Calculations on InGaAl2P4 (R3m) (+0.75% uniaxial strain along [0001]) with PET-OMat-S+D3(BJ) (machine-learned potential) yield an energy relative to the unstrained cell of 0.482 meV/atom and a uniaxial stress, positive in tension of 1.007 GPa.